Calculated properties

three-step thermal ALD of CoSi2 with Co(CH2CHCH2)(CO)3, SiCl4 and H2 pulses, in that order, on CoSi2(110) with mixed Co–Si termination, doses: 10 Pa for 2 s then 100 Pa for 10 s then 100 Pa for 10 s, with 5 s purges / a mean-field microkinetic model on r²SCAN+rVV10//rev-vdW-DF2 (worse than guessing on published processes) (remark: this model missed its lab check; the model has no sink for the precursor's carbon, so any that stays limits growth; self-limited growth, with solid C favoured) / net Co deposition per ALD cycle at 400 °C 0.39 atoms/nm² / net Si deposition per ALD cycle at 400 °C 0.77 atoms/nm²
Co(EtCp)2 → O2 thermal ALD of Co on Co(0001), doses: 10 Pa for 2 s then 100 Pa for 10 s, with 5 s purges / a mean-field microkinetic model on r²SCAN+rVV10//rev-vdW-DF2 (worse than guessing on published processes) (remark: this model missed its lab check; the growth of metal is probably false, as such processes give oxides; the model has no sink for the precursor's carbon, so any that stays limits growth; saturation is unsure, as dense layers rebuild the surface; no growth of Co, with solid Co3O4 favoured; that may be false, as this functional puts deposition too far uphill) / net Co deposition per ALD cycle at 100 °C 0.00 atoms/nm² / net Co deposition per ALD cycle at 200 °C 0.00 atoms/nm²